Computed values

Crystal & Symmetry & Case & Functional & Remark & Result \\
\hline
m-ZrO₂ & - & Ga–C defect pair (Ga_Zr–C_O), charge +2, spin 1/2, on the O site with 3 Zr at a mean 2.09 Å, about C1 symmetry, nucleus: C with 2 O at 1.34 Å, 1 Ga at 1.90 Å and 1 Zr at 2.68 Å, part of the defect and with the most spin & DD-PBE0 on HSE06 geometries & - & isotropic HFCC for ¹³C 48.9 MHz; dipolar part of the ¹³C hyperfine interaction, (A∥ − A_iso)/2 45.0 MHz; Voronoi spin population of the atom 0.472 electrons \\
ordered Hf₀.₅Zr₀.₅O₂ & No. 7 & W–Ga defect pair (W_Hf–Ga_Hf), polar orthorhombic phase, Hf and Zr in alternate (001) planes, charge -1, spin 1, about C1 symmetry, nucleus: W with 7 O at 1.99 to 2.30 Å, part of the defect and with the most spin & r2SCAN on HSE06 geometries & - & Voronoi spin population of the atom 1.460 electrons \\
hydroxylated α-cristobalite SiO₂(101) (single silanols, 4.9 OH/nm²) & - & band of the Hf-Cl stretch of Cl bonded to Hf (the higher in wavenumber of 2 such; one mode per cell) at the reacting site after the step Ta-O-H* + HfCl4 → Ta-O-HfCl3* + HCl (earlier: TaCl5 binds at O-H and loses Cl as HCl, then H2O replaces the grafted group's Cl with OH, releasing HCl (four times)), cell covering 1.6 square nanometres & GGA-PBEsol & such values missed their lab check in r2SCAN+rVV10; the product may have lower forms; less sure, as it couples to atoms that were held & harmonic vibrational frequency 383 cm⁻¹ \\
amorphous In-Ga-Zn oxide (In:Ga:Zn = 10:1:1) & - & In atom (bonded to 5 O at 2.03 to 2.31 Å), defect-free, quenched sample 6 & LAK on r2SCAN geometries & such values missed their lab check, which had only other elements; a learned potential made the glass & ¹¹⁵In nuclear quadrupole coupling constant (C_Q) -160 MHz \\
monoclinic HfO₂(1̄11), hydroxylated with 2.3 nm⁻² terminal OH, 2.3 nm⁻² bridging OH and 2.3 nm⁻² H₂O & - & reaction O-H* + SiH3(NiPr2) → O-SiH3* + HNiPr2 (first ligand exchange), cell cross-section 1.31 nm² parallel to the surface & transition-state theory on ωB97M-V//r2SCAN+rVV10 & r2SCAN+rVV10 missed its lab check on barriers; a higher saddle may lie on the way; the products lie above the transition state & log10 k (s⁻¹) for barrier crossing from the adsorbed state, 100 °C 6.9; log10 k (s⁻¹) for barrier crossing from the adsorbed state, 200 °C 7.9; log10 k (s⁻¹) for barrier crossing from the adsorbed state, 300 °C 8.6; log10 k (s⁻¹) for barrier crossing from the adsorbed state, 400 °C 9.0 \\
bare (100) surface of MgO & - & etch step SF4(g) → F (on 1 Mg) + SF3 (on 2 Mg and 1 O), with the surface's Mg-O parted (SF4 breaking its S-F bond), computational cell spanning 1.41 nm² in the surface plane & r2SCAN+rVV10 & the saddle covers only a later part of the step & Δμ⊥ per cell (initial surface → TS, outward positive) -0.75 e Å \\
hexagonal La₂O₃ & No. 164 & vacancy–F defect pair (Va_La–F_O), charge -3, spin 1/2, on the O site with 4 La at a mean 2.39 Å, about Cs symmetry, nucleus: La with 7 O at 2.32 to 2.72 Å, 6.75 Å from the atom with the most spin & PBEsol on HSE06 geometries & - & Voronoi spin population of the atom 0.008 electrons \\
cubic Mo₃Si & No. 223 & Be diffusion by exchange with a vacancy, on the Mo sublattice, in a pair with one Mo vacancy & r²SCAN & not checked against measurements; an upper bound; activation energies built on it missed their lab check & Em (3D) 1.52 eV; maximum saddle-point energy of the dopant-moving jumps, with the lowest dopant–vacancy pair as zero 0.42 eV \\
gas-phase ligand exchange AlH(CH3)2 + Al(N(CH3)2)3 → Al(N(CH3)2)(CH3)2 + AlH(N(CH3)2)2 & - & - & PBE0-D3(BJ)//ωB97X-D3(BJ) & not checked against measurements & H(products) − H(reactants) at 298 K -21.0 kJ/mol \\
threefold-coordinated Ge with two Si and one Ge neighbours and an unpaired dangling bond, near SiO₂ on relaxed Si₀.₂₅Ge₀.₇₅(001) & - & 0.9 Å into the Si0.25Ge0.75 from interface 1, total charge -1, reaction: Ge-H + H in a bond of the channel → bare Ge + H2 & HSE06 + transition-state theory with a kT/h prefactor & one path at one site in one model; the bonds that change differ from those named; this method missed its lab check & log10(kf/s⁻¹) with zero-point energy correction at 125 °C 7.9; log10(kf/s⁻¹) with zero-point energy correction at 400 °C 10.2; log10 kr (s⁻¹, ZPE-corrected, T = 125 °C) 1.9; log10 kr (s⁻¹, ZPE-corrected, T = 400 °C) 6.6 \\
amorphous ternary oxide containing gallium and zinc in a mole ratio of 5 to 1 & - & O atom (bonded to 2 Ga and 1 Zn; to 3 Ga without the defect; 2.92 Å from the defect) at an O vacancy (charge 0; the missing O was bonded to 2 Ga and 1 Zn; nearest metals Ga at 1.3 Å, Zn at 1.8 Å, Ga at 2.4 Å, Ga at 2.9 Å and Zn at 3.5 Å) & r²SCAN & such values missed their lab check; a learned potential made the glass & ¹⁷O C_Q 4.59 MHz; quadrupolar asymmetry parameter ηQ 0.75 \\
Pca2_1 HfO₂(001) ferroelectric capacitor with RhAl(110) top and bottom electrodes in short circuit & - & 8 cation planes thick, CsCl-type RhAl strained to fit the film, abrupt single-domain model, polarization counted from cubic fluorite, polarized from bottom to top, with one O moved from the film's outermost layer into the electrode at the bottom interface, one per 79 Å², neutral cell, planes counted from the interface that the polarization points away from & r2SCAN+rVV10 & not checked against measurements; an electrode reconstructed & mean net Bader charge on the cations of cation layer 1 2.47 e; mean net Bader charge on the cations of cation layer 2 2.65 e; mean net Bader charge on the cations of cation layer 3 2.65 e; mean net Bader charge on the cations of cation layer 4 2.65 e; mean net Bader charge on the cations of cation layer 5 2.65 e; mean net Bader charge on the cations of cation layer 6 2.66 e \\
bare tetragonal SrTiO3(001), SrO-ended & - & ordered monolayer of the phosphonic acid C6H7O3P (R-PO(OH)2 → RPO3H* + H*, R = phenyl, H* on a surface anion), coverage 2.2 molecules nm⁻², 2 per surface cell & BEEF-vdW on rev-vdW-DF2 geometries & this kind of calculation missed its lab check; such changes were mostly too negative; protons moved, so the layer isn't quite the equation's product; includes a rearrangement of the surface & coating-induced vacuum level shift without band bending 2.09 eV \\
polar orthorhombic (Pca21) HfO2 with La on 6.25% of the cation sites and compensating vacancies on 1.56% of the O sites & - & (111) film at -2% biaxial strain, one quasi-random Hf30La2O63 cell, uniform polarization reversal with oxygen crossing the cation planes, through Pbcm & HSE06 on r2SCAN+rVV10 geometries & not checked against measurements & energy barrier to polarisation reversal, ΔEb 165.3 meV per formula unit \\
Zn on Zr's site in amorphous Zr41Si11N48 & - & mean over sites & PBEsol on r2SCAN geometries & not checked against measurements; a learned potential made the glass; other atoms move most in some hops; some hops don't start from their lowest state; only 2 sites gave a value; sites were chosen for an easy hop of the host's atom & ΔE‡ for the hop into a neighboring Zr vacancy 0.45 eV \\
pristine p(2×2)-reconstructed Ge(100) with buckled dimers & - & Cl atom (bonded to Ta; Cl-Ta 2.26 Å) of intact adsorbed TaCl5, surface coverage 0.78 nm⁻² & r2SCAN ΔSCF on r2SCAN+rVV10 geometries & not checked against measurements; less sure, as electrons probably drifted into a level that the hole pulls down & core-level Cl 2p3/2 binding-energy shift relative to Cl bonded to Ta in gaseous TaCl₅, a mean over 5 such atoms -1.65 eV; ΔBE_final(Cl 2p3/2) vs. Cl bonded to Ta in gas-phase TaCl₅, averaged over 5 atoms of this kind -1.72 eV \\
splitting of Ta(CH₃)₃Cl₂* into Ta(CH₃)₂Cl₂* and CH₃* on the silicon-terminated (101̄2) face of TaSi₂ already carrying 17.7 adsorbed tantalum atoms per square nanometer & - & 1.53 nm² of surface per periodic cell & harmonic transition-state theory on rev-vdW-DF2 & this method missed its lab check on clean surfaces' barriers; the surface itself rearranges; it may split as it lands; the layer has a lower arrangement that the search missed; the saddle is mainly another motion than the bond's breaking; may be too fast, as any rise to the separated fragments isn't counted & log10 k_fwd (s⁻¹) at 200 °C 9.2; log10 k_fwd (s⁻¹) at 300 °C 10.0; log10 k_fwd (s⁻¹) at 400 °C 10.5 \\
HCOOH(a) → CHOH(a) + O(a) on Ru(0001) precovered with 1.3 2,4-dimethylpentadienyl/nm² & - & 1.59 nm² cell, dmpd: 2,4-dimethylpentadienyl & RPBE//rev-vdW-DF2 & - & forward activation barrier from the adsorbed reactant 0.88 eV \\
tetragonal (P42/nmc) Hf0.5Zr0.5O2 with Ce on 12.5% of the cation sites & - & clamped to the polar phase's (111) plane at 0% biaxial strain, in its own lowest orientation, one quasi-random Hf14Zr14Ce4O64 cell & r2SCAN+rVV10 & this method missed its lab check; the tetragonal cell is distorted, and is tetragonal only on average & energy relative to the polar orthorhombic Pca2_1 film 30.2 meV per formula unit \\
gaseous GaH(OMe)2 & - & name: hydridodimethoxogallium & G0W0@ωB97X-D3(BJ)//ωB97X-D3(BJ) & - & binding energy of occupied level 1 counted down from the HOMO, degenerate levels counted once 10.3 eV \\
gas-phase dissociative ionization e⁻ + MgCp2(NH3) → MgCp(NH3)⁺ + Cp + 2 e⁻ & - & - & ωB97M-V//ωB97X-D3(BJ) & not checked against measurements & Eth (thermochemical, 0 K) 8.08 eV \\
Mn at the Σ19 (331) symmetric tilt grain boundary about [11̄0] in fcc Cu & - & substitutional at Cu site, 3.59 solute atoms/nm² & PBEsol + Landauer transport & the same calculation in r2SCAN missed its lab check on pure metals' clean boundaries; what a magnetic solute adds depends strongly on the functional; may not be converged & spin-up areal resistance 0.555 fΩ m²; spin-down areal resistance 1.02 fΩ m² \\
intermediate in the aqueous cleavage of the Zn-O bond of Zn(OH)(H2O)2-OSn(OH)3 (a cluster model of an oxide of In, Ga, Zn or Sn, such as IGZO or ITO) by HF & - & 3 further explicit waters, etchant at 1 mol/L, a path on which the metal first binds the new group; at this point: with the bond whole and a new group other than water on the metal & B3LYP-D4/C-PCM & - & angle subtended at the central atom by the added group and the leaving group 96 deg \\
formation of 2 H* from H₂* on Rh(211) carrying 2.2 EtCp groups/nm² & - & 1.78 nm² of surface per periodic cell & optB88-vdW//rev-vdW-DF2 & the same calculation in rev-vdW-DF2 missed its lab check on clean surfaces' barriers; the layer rearranges into a higher form than its reference, and a lower one may exist; the search may have missed a lower arrangement of the layer & ETS − E(separately adsorbed products) 0.85 eV; apparent activation barrier, referenced to the gas-phase reactant -0.03 eV \\
bare Mo(110) & - & band of the antisymmetric deformation of CH3 bonded to C (4 modes per cell) at the reacting site after the step Ru(dmbd)(CO)3 → Ru(dmbd)(CO)2* + CO* (dmbd = 2,3-dimethylbutadiene), 1.1 nm² cell & r2SCAN+rVV10 & such values missed their lab check in r2SCAN+rVV10; the product may have lower forms & intensity-weighted band centre (harmonic) 1474 cm⁻¹; harmonic freq. (deuterated, H → D) 1055 cm⁻¹ \\
OH/H₂O-terminated GaN(0001) in a 3:1 ratio over all outermost Ga atoms & - & reaction O-H* + InMe3 → O-InMe2* + CH4 (first ligand exchange), cell cross-section 1.05 nm² parallel to the surface & RPBE//r2SCAN+rVV10 & r2SCAN+rVV10 missed its lab check on barriers; other bonds change too; the polar slab has an unscreened field & activation barrier relative to the adsorbed state 0.43 eV; ΔE‡ measured from the infinitely separated reactants 0.64 eV; reverse activation energy from the adsorbed products 1.70 eV; energetic span δE, max(Ej − Ei) with state j after state i, desorption included 0.64 eV \\
BAs (F-43m) with C on 3.12% of the As sites (1.1×10²¹ cm⁻³) & - & periodic array of neutral dopants, at the undoped r2SCAN lattice, no spin-orbit coupling & HSE06 on r2SCAN geometries & this method missed its lab check & rigid-band m*_opt of the dopant-free host at matched hole concentration 0.352 m_e; unscreened ħω_p (undoped host, rigid bands, same hole concentration) 2.11 eV \\
amorphous In-Zn oxide (In:Zn = 2:1) & - & Zn atom (bonded to 4 O; 2.89 Å from the defect) at interstitial H (charge +1; as a hydroxyl; nearest metals In at 2.6 Å, In at 2.6 Å, In at 2.7 Å, Zn at 2.8 Å and Zn at 2.9 Å) & r²SCAN & not checked against measurements; a learned potential made the glass; without the cell's charged background, about 0.2 eV higher per unit of positive charge; with the core hole its sign may differ & initial-state contribution to the Zn 1s binding energy shift from the average over Zn atoms in the defect-free film 0.47 eV; change in the atom's initial-state Zn 1s binding energy on introducing the defect 0.19 eV \\
clean Si₀.₅Ge₀.₅(001)-2×1 slab & - & band of the Si-Si stretch of SiH2 bonded to two Si (mixed with the Si-Si stretch of SiH3 bonded to Si; one mode per cell) at the reacting site after the step Si2H6(g) → Si2H5* + H* (at the two atoms of one dimer (bare Si and bare Si)), cell covering 2.5 square nanometres & rev-vdW-DF2 & the product may have lower forms & harmonic vibrational frequency 455 cm⁻¹ \\
ZnO:Mo (P6_3mc, N_Mo = 5.9×10²⁰ cm⁻³, substitutional on 1.39% of the Zn sublattice) & - & periodic array of neutral dopants, at the undoped r2SCAN lattice, a competing form, site symmetry 3m & r²SCAN & not checked against measurements & energy above the ground-state defect configuration with 3m site symmetry 0.98 eV; ⟨dNN⟩ around Mo 1.966 angstrom; smallest first-neighbour distance around molybdenum 1.939 angstrom; maximum nearest-neighbour distance of Mo 2.048 angstrom; shift of Mo away from its nominal lattice site 0.32 angstrom \\
amorphous phase of In-Ga-Zn-O with 3:1:1 cation stoichiometry & - & In atom (bonded to 5 O and 1 H; to 6 O without the defect; 1.98 Å from the defect) at an O vacancy holding one H (charge +1; as H on metal; the missing O was bonded to 3 In; nearest metals In at 2.0 Å, In at 2.1 Å, In at 2.3 Å, Zn at 2.8 Å and Ga at 3.3 Å) & r²SCAN & such values missed their lab check, which had only other elements; a learned potential made the glass; includes a lasting rearrangement of the glass & ¹¹⁵In nuclear quadrupole coupling constant (C_Q) -187 MHz; quadrupolar asymmetry parameter ηQ 0.81 \\
amorphous In-Zn oxide (In:Zn = 5:1) & - & O atom (bonded to 5 In; to 4 In without the defect; 3.92 Å from the defect) at interstitial H (charge -1; as a hydroxyl; nearest metals In at 2.6 Å, In at 2.6 Å, In at 2.7 Å, Zn at 2.9 Å and In at 2.9 Å) & r²SCAN & such values missed their lab check; a learned potential made the glass; it may ionize in a larger cell; metals trap two of the electrons, and in HSE06 such forms are almost never as stable as charge +1; includes a lasting rearrangement of the glass & ¹⁷O C_Q 2.34 MHz; quadrupolar asymmetry parameter ηQ 0.73 \\